Calculations on HPbSeBr (C2/m) with rVV10 yield an enthalpy of formation of -0.56 eV atom⁻¹.

With RPA@r2SCAN, we obtain for tetragonal ReAlSi (I4mm, no. 107) (remark: doubtful: it includes the strain energy of another functional's geometry) an enthalpy of formation of -0.47 eV atom⁻¹.